Simulation summary

amorphous phase of Al2SiO5, reaction Si-O + H2 → Si-H + H-O of one molecule with one Si-O bond, single bond site chosen for a low-lying transition state (Si–O, 1.57 Å), Si attacked with 4 O bonded, O leaving with 1 Si and 1 Al bonded at 121° to the bond, at the transition state; r2SCAN+rVV10 (remark: a learned potential made the glass; other bonds change too; the attacked bond doesn't fully break); magnitude of the imaginary frequency with all other glass atoms fixed 588 cm^-1; distance between the attacked Si and the leaving O 1.68 Å; Si···H separation of the attacked centre and the guest molecule's attacking atom 2.16 Å; internuclear distance r between the attacking and transferred H atoms of the molecule 1.25 Å; distance d(O–H) between the leaving and transferred atoms 1.08 Å
a-SiC:H with 42 at.% H (modeled as Si40C44H60), reaction Si-H + HBr → Si-Br + H2 of one molecule with one Si-H bond, at one 1.49 Å bond picked for a low product, with the attacked Si bonded to 1 H and 3 C, and the leaving H to 1 Si, at the transition state; r2SCAN+rVV10 (remark: the glass is a bond-switching model); magnitude of the imaginary frequency with all other glass atoms fixed 424 cm^-1; distance between the attacked Si and the leaving H 1.73 Å; interatomic distance from the attacked Si center to the Br of the reacting molecule 3.06 Å; Br(molecule)–H(transferred) distance 1.84 Å; distance d between the departing hydrogen and the hydrogen being transferred 0.88 Å